Calculated properties

Os replacing Si in 4H-SiC (4H polytype, charge -1, spin 1/2, on the hexagonal site of Si, about Cs symmetry, nucleus: Si with 4 C at 1.85 to 1.90 Å, 3.09 Å from the atom with the most spin, mean of 2 alike) was studied in DD-PBE0 on HSE06 geometries (remark: the isotropic part lacks core polarization), where its A_iso(²⁹Si) equals -19.2 MHz and its anisotropic ²⁹Si hyperfine constant b (A∥ = a + 2b) equals -1.40 MHz. Ga on a lattice site paired with Au on a lattice site in Si (charge +1, spin 1/2, about Cs symmetry, nucleus: Si with 3 Si at 2.34 to 2.37 Å and 1 Ga at 2.39 Å, 6.12 Å from the atom with the most spin) was studied in r²SCAN on HSE06 geometries (remark: the isotropic part lacks core polarization), where its A_iso(²⁹Si) equals -16.5 MHz and its anisotropic ²⁹Si hyperfine constant b (A∥ = a + 2b) equals -4.88 MHz. Within DD-PBE0 on HSE06 geometries, Pd replacing Si in beta-Si3N4 (charge -3, spin 1/2, about C1 symmetry, nucleus: Si with 4 N at 1.65 to 1.77 Å, 3.22 Å from the atom with the most spin) (remark: the isotropic part lacks core polarization) is found to have an A_iso(²⁹Si) of 7.48 MHz and an anisotropic ²⁹Si hyperfine constant b (A∥ = a + 2b) of -1.07 MHz. Ti on Hf's site next to a vacancy of Hf in HfSiO4 (I41/amd) (charge -1, spin 1/2, about C1 symmetry, nucleus: Si with 4 O at 1.63 Å, 3.41 Å from the atom with the most spin) was studied in PBEsol on HSE06 geometries (remark: this charge is never the stable one; the isotropic part lacks core polarization), where its A_iso(²⁹Si) equals 1.81 MHz and its anisotropic ²⁹Si hyperfine constant b (A∥ = a + 2b) equals -0.28 MHz. C on O's site next to interstitial Cu in α-quartz SiO2 (P3221) (charge +2, spin 1/2, about C1 symmetry, nucleus: Si with 3 O at 1.57 to 1.68 Å and 1 C at 1.84 Å, 1.84 Å from the atom with the most spin) was studied in DD-PBE0 on HSE06 geometries (remark: may be spin-contaminated; the isotropic part lacks core polarization), where its A_iso(²⁹Si) equals 32.2 MHz and its anisotropic ²⁹Si hyperfine constant b (A∥ = a + 2b) equals -2.71 MHz. Au replacing Si in zinc-blende Si0.5Ge0.5 (an ordered alloy, charge +1, spin 1, about C1 symmetry, nucleus: Si with 4 Ge at 2.38 to 2.42 Å, 3.98 Å from the atom with the most spin) was studied in r²SCAN on HSE06 geometries (remark: the ground state is unsure; the isotropic part lacks core polarization), where its A_iso(²⁹Si) equals -7.09 MHz and its anisotropic ²⁹Si hyperfine constant b (A∥ = a + 2b) equals -1.80 MHz. Within PBEsol on HSE06 geometries, Si replacing Zr paired with Si replacing Zr in baddeleyite (ZrO2) (charge +1, spin 1/2, about C1 symmetry, nucleus: Si with 6 O at 1.77 to 1.90 Å, part of the defect, 5.01 Å from the atom with the most spin) (remark: the isotropic part lacks core polarization) is found to have an A_iso(²⁹Si) of -0.11 MHz and an anisotropic ²⁹Si hyperfine constant b (A∥ = a + 2b) of -0.23 MHz. Within PBEsol on HSE06 geometries, Mn replacing Si in orthorhombic Si2N2O (Cmc21, orthorhombic) (charge -2, spin 5/2, about C1 symmetry, nucleus: Si with 3 N at 1.64 to 1.75 Å and 1 O at 1.65 Å, 3.01 Å from the atom with the most spin, mean of 2 alike) (remark: the isotropic part lacks core polarization) is found to have an A_iso(²⁹Si) of -3.83 MHz and an anisotropic ²⁹Si hyperfine constant b (A∥ = a + 2b) of -0.47 MHz. Within HSE06, Si replacing Hf paired with Nb replacing Hf in monoclinic HfO2 (P21/c, monoclinic) (charge 0, spin 1/2, about C1 symmetry, nucleus: Si with 4 O at 1.64 to 1.72 Å, part of the defect, 3.81 Å from the atom with the most spin) (remark: the isotropic part lacks core polarization) is found to have an A_iso(²⁹Si) of -0.85 MHz and an anisotropic ²⁹Si hyperfine constant b (A∥ = a + 2b) of -0.30 MHz. Within PBEsol on HSE06 geometries, Si replacing Ge paired with As replacing Ge in rutile GeO2 (P42/mnm, tetragonal) (charge 0, spin 1/2, about C2v symmetry, nucleus: Si with 6 O at 1.78 to 1.86 Å, part of the defect, 2.86 Å from the atom with the most spin) (remark: this charge is never the stable one; the isotropic part lacks core polarization) is found to have an A_iso(²⁹Si) of -29.2 MHz and an anisotropic ²⁹Si hyperfine constant b (A∥ = a + 2b) of 0.28 MHz.